Calculated properties

GGA-PBEsol predicts that a single Pt adatom atop a coherently strained Ag monolayer on Pt(111) (remark: the added element's arrangement is assumed) has a minimum adatom–Ag distance at the TS of the lowest-barrier hop of 2.56 Å, a h$_{TS}$ of the easiest hop (zero at the clean surface's outermost atom) of 1.98 Å, a Bader charge at the transition state of the lowest-barrier hop of -0.32 e and an abs(m$_s$) of the adatom from Hirshfeld partitioning, saddle point of the lowest-barrier hop of 0.00 μ_B.
r²SCAN+rVV10 predicts that a single Ni adatom on Ag(111) has a minimum adatom–Ag distance in the ground-state adsorption geometry of 2.53 Å, a height h at the preferred adsorption site, above the top atom of the clean surface of 1.86 Å, a net atomic charge from Bader analysis at the most stable site of 0.12 e, an adatom local spin magnetic moment, magnitude, by Hirshfeld analysis at the energetically most favourable site of 1.10 μ_B and a hcp-hollow energy minus fcc-hollow energy of 0.010 eV.